r²SCAN+rVV10 predicts that a single Co adatom on Cu(100) with Ge in a quarter of its top layer (remark: the added element's arrangement is assumed) has a distance to the nearest Cu atom (at the easiest hop's saddle) of 2.31 Å, a height above the clean surface's outermost atom (at the easiest hop's saddle) of 1.66 Å, a Bader charge (at the easiest hop's saddle) of 0.22 e and a magnitude of its Hirshfeld spin moment (at the easiest hop's saddle) of 2.17 μB.
spin-polarized r²SCAN+rVV10 on geometries relaxed without spin predicts that a shorted capacitor of wurtzite Al0.67Sc0.33N (0001) on Pt(111) and under Hf-ended HfN(111) (8 cation planes thick, ordered alloy with zigzag chains of the rarer cation, fcc Pt and rock-salt HfN strained to fit the film, abrupt single-domain model) (remark: not checked against measurements) has an energy difference between the polarities (polarized up minus down) of 2.18 J/m².
harmonic transition-state theory on RPBE//rev-vdW-DF2 predicts that the elementary step NH3(ad) → NH2(ad) + H(ad) on acac-modified Mo(321) (ligand density 1.8 nm⁻²) (1.67 nm² cell, acac: acetylacetonate) (remark: the layer has a lower arrangement that the search missed) has a log10 of the forward rate constant in s⁻¹ (200 °C) of 4.3, a log10 of the forward rate constant in s⁻¹ (300 °C) of 5.7, a log10 of the forward rate constant in s⁻¹ (400 °C) of 6.6 and a log10 of the backward rate constant in s⁻¹ (300 °C, per site at unit coverages) of -0.9.
binary-encounter-Bethe (BEB) theory on G0W0 levels//ωB97X-D3(BJ) predicts that gaseous HfMe3 (name: trimethylhafnium) (remark: not checked against measurements) has an electron-impact ionization rate coefficient (Maxwellian electrons, kT = 2 eV) of 1.2e-15 m³/s, an electron-impact ionization rate coefficient (Maxwellian electrons, kT = 3 eV) of 6.6e-15 m³/s, an electron-impact ionization rate coefficient (Maxwellian electrons, kT = 5 eV) of 3.2e-14 m³/s and an electron-impact ionization rate coefficient (Maxwellian electrons, kT = 10 eV) of 1.4e-13 m³/s.
DD-PBE0 on HSE06 geometries predicts that the complex formed by a substitutional niobium impurity at the zirconium site and an interstitial hydrogen atom in monoclinic zirconia (charge +1, spin 1/2, about C1 symmetry, nucleus: Nb with 7 O at 2.05 to 2.21 Å and 1 H at 2.34 Å, part of the defect and with the most spin) has a net spin on the atom (in its Voronoi cell) of 0.750 electrons.
r²SCAN+rVV10 on rev-vdW-DF2 geometries predicts that an ordered monolayer of the carboxylic acid C13H10O2 (R-COOH → RCOO* + H*, R = biphenyl-4-yl, H* on a surface anion) on adsorbate-free rutile-type TiO2(110) (surface density 3.49 molecules per nm², 2 in each cell) (remark: not checked against measurements; sensitive to the slab's thickness) has a reaction energy per molecule (from the uncoated surface and the gas, negative if favourable) of -2.35 eV.
DFT-r2SCAN predicts that an O atom (bonded to 2 In and 2 Zn; 1.84 Å from the defect) at an O vacancy holding two H (charge +2; as one H on metal and a hydroxyl; the missing O was bonded to 2 In and 1 Zn; nearest metals Zn at 1.8 Å, In at 2.2 Å, In at 2.5 Å, In at 3.4 Å and In at 3.4 Å) in a-InZnO (In:Zn = 5:1) (remark: such values missed their lab check; a learned potential made the glass) has a quadrupole coupling C_Q of ¹⁷O of 3.19 MHz and a field-gradient asymmetry η of 0.26.
DFT-r2SCAN gives Ti grain-boundary diffusion in fcc Ir along the Σ5 (310)[001] symmetric tilt boundary (remark: this method missed its lab check) an activation energy including any defect formation (along [001]) of 2.51 eV.
rev-vdW-DF2 gives trimethylsilyl chloride adsorbed on the bare (110) surface of IrO2 (coverage 0.83 per nm², reacted: split into SiC2H6Cl (on Ir and O) and CH3 (on Ir), 1 Si-C bond opened) (remark: the same calculation in r2SCAN+rVV10 missed its lab check; the thin slab distorts; other products may be lower) a reactive adsorption energy from the gas (negative if exothermic) of -4.04 eV.
r²SCAN+rVV10 predicts that the reaction GeH2(g) → GeH2* (addition to dangling bonds; the Ge atom bridges the two sites) at the two atoms of one dimer (bare Ge and bare Ge) on otherwise chlorine-terminated Ge(001) 2x1 surface (2.56 nm² surface cell) has a zero-point correction to the reaction energy (from the separated reactants to the product) of 0.14 eV.
r²SCAN on r²SCAN+rVV10 geometries predicts that an O atom (bonded to Mo, and to Si of the surface) of intact adsorbed MoO2Cl2 on bare Si0.5Ge0.5(100), with buckled dimers (p(2×2)) (coverage 0.82 per nm²) (remark: one random arrangement of the alloy; at best metastable, as a reacted form is lower; less sure, as electrons probably drifted into a level that the hole pulls down) has a Bader charge of O (with the core hole, counting its charge) of -0.82 e and an adsorbate's gain of Bader electrons with the core hole (which overstates the charge transfer) of 0.47.
DFT-r2SCAN gives the complex formed by antisite arsenic on the gallium sublattice and a substitutional beryllium impurity at the gallium site in cubic gallium arsenide (charge 0, Cs symmetry, local vibrational mode: the 2nd highest of 3) a share of the mode's kinetic energy (on the defect's Be) of 0.93, a share of the mode's kinetic energy (on an As 2.29 Å from the defect's Be) of 0.03 and an angle of the motion from a ⟨100⟩ direction (for the defect's Be) of 13 degrees.
DFT-PBEsol gives the band of the N-C stretch of CH2 bonded to C and N (mixed with the N-C stretch of CH3 bonded to N; one mode per cell) at the reacting site before the step O-Hf(NEtMe)(OH)2* + H2O → O-Hf(OH)3* + HNEtMe (earlier: Hf(NEtMe)4 binds at O-H and loses NEtMe as HNEtMe, then H2O replaces the grafted group's NEtMe with OH, releasing HNEtMe (twice)) on (101) surface of α-cristobalite SiO2 with 4.9 Q³ silanols/nm² (cell area 1.6 nm²) (remark: such values missed their lab check in r2SCAN+rVV10) a harmonic wavenumber of 1161 cm-1.
binary-encounter-Bethe (BEB) theory on G0W0 levels//ωB97X-D3(BJ) predicts that gaseous NF2 (name: nitrogen difluoride) (remark: not checked against measurements) has an electron-impact ionization rate coefficient (Maxwellian electrons, kT = 2 eV) of 1.3e-17 m³/s, an electron-impact ionization rate coefficient (Maxwellian electrons, kT = 3 eV) of 1.8e-16 m³/s, an electron-impact ionization rate coefficient (Maxwellian electrons, kT = 5 eV) of 2e-15 m³/s and an electron-impact ionization rate coefficient (Maxwellian electrons, kT = 10 eV) of 1.6e-14 m³/s.
DD-r²SCAN gives Te on Si's site next to a vacancy of Si in diamond cubic Si (space group Fd-3m) (in its lowest form at each charge) a relaxation volume (charge -1, Fermi level at the valence band top) of -7.3 Å³, a relaxation volume (charge -1, Fermi level at the conduction band bottom) of -4.5 Å³, a slope of the formation energy with tensile biaxial strain in the (001) plane (charge -1, Fermi level at the valence band top, minimum over orientations) of 29 meV/%, a slope of the formation energy with tensile biaxial strain in the (001) plane (charge -1, Fermi level at the valence band top, maximum over orientations) of 112 meV/%, a slope of the formation energy with tensile strain under uniaxial stress along [110] (charge -1, Fermi level at the valence band top, minimum over orientations) of 0 meV/% and a slope of the formation energy with tensile strain under uniaxial stress along [110] (charge -1, Fermi level at the valence band top, maximum over orientations) of 91 meV/%.
r²SCAN+rVV10 predicts that the reaction Si-C + HBr → Si-Br + H-C of one molecule with one Si-C bond in bridged organosilica glass (SiCOH) with 25% CH2 and 75% O bridges (simulated as Si32C16O48H32) (after reaction at one Si–C bond (1.87 Å) chosen for its low-lying transition state, where the attacked Si had 2 O and 2 C neighbors and the leaving C had 2 H and 2 Si, at 108°, 108° and 120° to the bond) (remark: the glass is a bond-switching model) has a distance from the attacked Si to the leaving C of 3.42 Å, a distance from the attacked Si to the molecule's Br of 2.29 Å, a distance from the molecule's Br to the transferred H of 2.72 Å and a distance from the leaving C to the transferred H of 1.08 Å.
DFT-HSE06 gives interstitially incorporated C close to where the Al2O3 film meets the 4H-SiC(0001) substrate (Al2O3/4H-SiC(000-1) C-face interface 2, 0.6 Å into the amorphous Al2O3, neighbours 1 C, 1 O at q = +2 and 1 Al, 1 C, 1 O at q = -4) (remark: one site in one model; a metastable level; the glass itself may hold the carrier; includes a wider rearrangement of the stack; this method missed its lab check) a transition level above valence band of 4H-SiC (0/-1) of 3.00 eV, a transition level below conduction band of 4H-SiC (0/-1) of 0.14 eV, a transition level above valence band of amorphous Al2O3 (0/-1) of 5.38 eV and a transition level below conduction band of amorphous Al2O3 (0/-1) of 0.05 eV.
PBE0-D3(BJ)/SMD//B3LYP-D4 predicts that the breaking of the Ga-As bond in a cluster model of GaAs, Ga(OH)2(H2O)-AsH2, on reaction with HF in the aqueous phase (2 added explicit waters, c(etchant) = 1 mol/L, via initial addition of the new group to the metal) (remark: this method missed its lab check; in ωB97M-V/SMD it lies below a neighboring minimum, so is no barrier from that side; includes the metal's uptake of water; the metal may hold too few waters) has a Gibbs energy of the third transition state relative to the separated reactants (Ga-As breaks, 25 °C) of 3.1 kJ/mol.
rev-vdW-DF2//r²SCAN+rVV10 predicts that the reaction Y(acac)* + F* + Hacac(g) → Y(acac)2* + HF(g) at the added Y atom (originally bonded to 6 F) on YF3(010) with one added YF3 unit (1.66 nm² cell) (remark: not checked against measurements) has a reaction energy of the ligand's uptake of 0.19 eV.
HSE06 on r²SCAN geometries predicts that an O atom (bonded to 3 Ga and 1 Zn; 3.92 Å from the defect) at interstitial H (charge -1; as H on metal; nearest metals Ga at 1.6 Å, Zn at 1.9 Å, Ga at 3.0 Å, Ga at 3.2 Å and Ga at 3.2 Å) in a-GaZnO (Ga:Zn = 5:1) (remark: such values missed their lab check; a learned potential made the glass; usually not the lowest form at this charge; the sign means little, as η is near 1) has a quadrupole coupling C_Q of ¹⁷O of -2.00 MHz.
HSE06 on r²SCAN geometries gives an O atom (bonded to 4 In at 2.08 to 2.32 Å) in amorphous indium gallium zinc oxide with an atomic ratio of In:Ga:Zn = 4:1:1 (defect-free, melt-quenched sample 6) (remark: such values missed their lab check; a learned potential made the glass) a quadrupole coupling C_Q of ¹⁷O of 2.36 MHz.
r²SCAN+rVV10 predicts that a Ni monomer on Re(0001) has a distance to the nearest Re atom (at the easiest hop's saddle) of 2.38 Å, a height above the clean surface's outermost atom (at the easiest hop's saddle) of 1.88 Å, a Bader charge (at the easiest hop's saddle) of -0.05 e and a magnitude of its Hirshfeld spin moment (at the easiest hop's saddle) of 0.92 μB.
LAK gives delafossite platinum cobaltate (remark: not checked against measurements) a Fermi surface area summed over both spins of 13.6 Å⁻², a mean Fermi velocity of 11.0 ×10⁵ m/s and a density of states at the Fermi level of 0.0785 states/(eV atom).
r²SCAN+rVV10 gives the ligand transfer F* + SiI(CH3)3 → I* + SiF(CH3)3, which hands I to a top Zn atom (originally bonded to 4 F and 1 O) on fluorinated (10-10)-oriented wurtzite ZnO, fluorine areal density 11.9×10¹⁴ cm⁻² (1.34 nm² surface cell) (remark: the surface is metastable, as it has a lower form) a length of the new I-Zn bond in the product of 2.61 Å.
DD-PBE0 on HSE06 geometries gives Mg on Si's site in 3C-SiC (space group F-43m) (3C polytype, charge +1, spin 3/2, about Td symmetry, nucleus: C with 4 Si at 1.88 to 1.89 Å, 5.97 Å from the atom with the most spin, mean of 12 alike) an isotropic ¹³C hyperfine coupling a of 0.46 MHz, an axial ¹³C hyperfine coupling b (A∥ = a + 2b) of 0.45 MHz and a net spin on the atom (in its Voronoi cell) of 0.011 electrons.
rev-vdW-DF2 predicts that the reaction Rh(acac)(cod)* → Rh(CH3C(O)CHC(CH2)O)(cod)* + H* on Rh(111) precovered with 5.7 CO per nm² (1.57 nm² cell, acac: acetylacetonate, cod: 1,5-cyclooctadiene) (remark: this method missed its lab check on clean surfaces' barriers) has an activation barrier from the adsorbed reactant of 0.45 eV and an energy of the transition state less that on the clean surface, both relative to the gas of -0.16 eV.
HSE06 ΔSCF on r²SCAN geometries gives an O atom (of a hydroxyl; neighbours Ga at 1.84 Å (which has 4 O), In at 2.13 Å (6 O); H at 1.029 Å; 1.03 Å from the defect) at interstitial H (charge -1; as a hydroxyl; nearest metals Ga at 2.1 Å, Ga at 2.3 Å, In at 2.4 Å, Zn at 2.7 Å and Zn at 3.2 Å) in amorphous indium gallium zinc oxide with an atomic ratio of In:Ga:Zn = 2:3:1 (remark: a learned potential made the glass; the structure isn't a minimum in HSE06; metals trap two of the electrons, and in HSE06 such forms are almost never as stable as charge +1; without the cell's charged background, about 0.2 eV higher per unit of positive charge) a core-level O 1s binding-energy shift (relative to its element's mean in the defect-free film) of 0.90 eV.
HSE06 on r²SCAN geometries predicts that an O atom (bonded to 2 Ga and 1 Zn at 1.82 to 1.99 Å) in amorphous indium gallium zinc oxide with an atomic ratio of In:Ga:Zn = 1:3:2 (defect-free, melt-quenched sample 6) (remark: such values missed their lab check; a learned potential made the glass) has a quadrupole coupling C_Q of ¹⁷O of -4.65 MHz.
rev-vdW-DF2 gives Cu(Me-amd) adsorbed on Al-terminated θ-CuAl2(001) precovered with 2.7 CH3CH(CH2)CH3 per nm² (1.46 nm² cell, Me-amd: N,N'-dimethylacetamidinate) (remark: the surface itself rearranges; the search may have missed a lower arrangement of the layer) a net Bader charge on the adsorbate of -1.50 e, a work function change on adsorption of -0.41 eV and a highest harmonic wavenumber of the adsorbate of 3075 cm-1.
HISS gives the complex formed by a substitutional tungsten impurity at the hafnium site and a hafnium vacancy in monoclinic hafnium oxide (net magnetization 2 μB (q = +2), 1 μB (q = +1)) (remark: the same atoms are lower as another defect; the pair isn't bound at some charges; from an extrapolated curve; such barriers missed their lab check, and real ones can be far lower) a classical capture barrier from the configuration-coordinate curves (electron capture at charge +2) of 1.82 eV.
transition-state theory with Eckart tunneling on r²SCAN-D4//ωB97X-D3(BJ) predicts that the gas-phase protolysis SiCl(CH3)2(NH2) + NH3 → SiCl(CH3)(NH2)2 + CH4 (remark: the same calculation in ωB97M-V missed its lab check on rates) has a log10 of the rate constant in cm³ molecule⁻¹ s⁻¹ (100 °C, high-pressure limit) of -35.8, a log10 of the rate constant in cm³ molecule⁻¹ s⁻¹ (200 °C, high-pressure limit) of -31.3, a log10 of the rate constant in cm³ molecule⁻¹ s⁻¹ (300 °C, high-pressure limit) of -28.3 and a log10 of the rate constant in cm³ molecule⁻¹ s⁻¹ (400 °C, high-pressure limit) of -26.1.
LC-ωPBE-D3(BJ)/SMD//B3LYP-D4 predicts that the Ti(OH)3-NHTi(OH)3 + HCl reaction in water (Ti–N cleavage, cluster model of an oxidized Ti nitride surface) (3 additional explicit water molecules, 1 M preassociated etchant, incoming ligand binds to the metal first) (remark: this method missed its lab check; includes the metal's uptake of water; the metal may hold too few waters; forms with a further bridge, which can be much lower, were left out) has a Gibbs energy of the reactant complex relative to the separated reactants (25 °C) of -59.6 kJ/mol, a Gibbs energy of the intermediate relative to the separated reactants (with the bond whole and a new group other than water on the metal, 25 °C) of -56.4 kJ/mol and a Gibbs energy of the product complex relative to the separated reactants (25 °C) of -113.8 kJ/mol.